{"formula": "Si", "case": "Fe on a lattice site, charge 0, spin 2, about Cs symmetry, nucleus: Si with 4 Si at 2.34 to 2.36 Å, 3.87 Å from the atom with the most spin, mean of 2 alike", "xc": "DFT-HSE06", "remark": "the isotropic part lacks core polarization", "isotropic part of the ²⁹Si hyperfine tensor [MHz]": -3.89, "anisotropic part b of the silicon-29 hyperfine interaction (where A∥ = a + 2b) [MHz]": -0.81}
{"formula": "4H-SiC", "case": "B at an interstitial site, 4H polytype, charge 0, spin 1/2, about Cs symmetry, nucleus: Si with 4 C at 1.86 to 1.90 Å, 4.38 Å from the atom with the most spin, mean of 2 alike", "xc": "DD-PBE0 on HSE06 geometries", "remark": "this charge is never the stable one; rough, as it's sensitive to the k-mesh; the isotropic part lacks core polarization", "isotropic part of the ²⁹Si hyperfine tensor [MHz]": -12.9, "anisotropic part b of the silicon-29 hyperfine interaction (where A∥ = a + 2b) [MHz]": -1.01}